First-principles data

[r2SCAN] ZrTiOs2 (space group Fm-3m): net magnetic moment = 0.0 μB/atom
[r2SCAN] Sc2Fe3Os (space group P63/mmc): net magnetic moment = 1.0 μB/atom
[r2SCAN] MnNiZn (space group No. 107): net magnetic moment = 1.4 μB/atom
[r2SCAN] LiZnTlSb2 (space group No. 42): net magnetic moment = 0.0 μB/atom
[r2SCAN] Ti3Ru3SiSb2 (space group P-62m): net magnetic moment = 0.0 μB/atom
[r2SCANh] cubic BaZrO3 (space group No. 221): net magnetic moment = 0.0 μB/atom
[r2SCAN] Li3Bi (space group R-3m): net magnetic moment = 0.0 μB/atom
[PBE] HfIrPt (space group P63/mmc): net magnetic moment = 0.0 μB/atom